Computed values

With r2SCAN+rVV10, we obtain for PbSn(BO$_3$)$_2$ (R$\bar{3}$) a DOS effective mass of electrons m$_{de}$ of 0.54 m0, a minimum directional electron effective mass of 0.46 m0, a largest principal value of the conduction-band effective mass tensor of 0.81 m0, an energy separation to the next conduction band at the CBM of 1.61 eV, a valence-band DOS effective mass of 8.93 m0 and a hole effective mass in the lightest direction of 1.65 m0.
Calculations on InGa(BO$_3$)$_2$ (P312) with r2SCAN+rVV10 yield a DOS effective mass of electrons m$_{de}$ of 0.36 m0, a minimum directional electron effective mass of 0.30 m0, a largest principal value of the conduction-band effective mass tensor of 0.41 m0, an energy separation to the next conduction band at the CBM of 0.56 eV, a valence-band DOS effective mass of 2.94 m0 and a hole effective mass in the lightest direction of 1.47 m0.
Calculations on Cs2TiI6 (cesium titanium(IV) iodide) (No. 225) with r2SCAN+rVV10 yield a DOS effective mass of electrons m$_{de}$ of 5.53 m0, a minimum directional electron effective mass of 2.05 m0, a largest principal value of the conduction-band effective mass tensor of 2.05 m0, an energy separation to the next conduction band at the CBM of 0.37 eV, a valence-band DOS effective mass of 4.15 m0 and a hole effective mass in the lightest direction of 1.09 m0.
With r2SCAN+D4, we obtain for HgCd$_2$Cl$_6$ (P$\bar{1}$) a DOS effective mass of electrons m$_{de}$ of 0.57 m0, a minimum interband spacing to the next-higher band over near-edge electron states of 1.34 eV, a minimum directional electron effective mass of 0.51 m0, a largest principal value of the conduction-band effective mass tensor of 0.69 m0, an energy separation to the next conduction band at the CBM of 1.46 eV and a valence-band DOS effective mass of 7.14 m0.
Calculations on PbYCuS$_3$ (Pnma) with r2SCAN+rVV10 yield a DOS effective mass of electrons m$_{de}$ of 3.89 m0, a minimum directional electron effective mass of 0.50 m0, a largest principal value of the conduction-band effective mass tensor of 3.46 m0, an energy separation to the next conduction band at the CBM of 0.35 eV, a valence-band DOS effective mass of 2.09 m0 and a hole effective mass in the lightest direction of 1.41 m0.
Calculations on TlSbF$_8$ (P$\bar{1}$) with r2SCAN+rVV10 yield a DOS effective mass of electrons m$_{de}$ of 0.75 m0, a minimum directional electron effective mass of 0.70 m0, a largest principal value of the conduction-band effective mass tensor of 0.79 m0, an energy separation to the next conduction band at the CBM of 3.54 eV, a valence-band DOS effective mass of 17.04 m0 and a hole effective mass in the lightest direction of 3.90 m0.
Calculations on HfSnO$_4$ (Pmn2$_1$) with r2SCAN+rVV10 yield a DOS effective mass of electrons m$_{de}$ of 0.39 m0, a minimum directional electron effective mass of 0.35 m0, a largest principal value of the conduction-band effective mass tensor of 0.50 m0, an energy separation to the next conduction band at the CBM of 1.50 eV, a valence-band DOS effective mass of 1.75 m0 and a hole effective mass in the lightest direction of 1.66 m0.
Calculations on KIF$_6$ (R$\bar{3}$) with r2SCAN yield a DOS effective mass of electrons m$_{de}$ of 11.86 m0, a minimum directional electron effective mass of 3.98 m0, a largest principal value of the conduction-band effective mass tensor of 5.01 m0, an energy separation to the next conduction band at the CBM of 0.22 eV, a valence-band DOS effective mass of 9.40 m0 and a hole effective mass in the lightest direction of 4.22 m0.